Calculated properties

compound  symmetry  case  method  remark  result
Sr$_9$Cu$_2$Zn$_4$O$_{14}$  #12  Cu-on-Zn antisite defect (Cu$_{\mathrm{Zn}}$), on the 4i (0.4, 0, 0.46) site  r2SCAN with HSE06 band edges  further charges may be stable  transition level above valence band (0/-1) 2.12 eV; transition level below conduction band (0/-1) 1.51 eV
gallium nitride  -  missing N atom complexed with substitutional Mg on the Ga site (v$_{\mathrm{N}}$–Mg$_{\mathrm{Ga}}$)  r²SCAN  -  lowest energy found relative to the nearest pair (charge +2, 3.23 Å apart) 0.16 eV; lowest energy found relative to the nearest pair (charge +2, 3.73 Å apart) 0.38 eV; lowest energy found relative to the nearest pair (charge +2, 3.74 Å apart) 0.42 eV; lowest energy found relative to the nearest pair (charge +2, 4.54 Å apart) 0.44 eV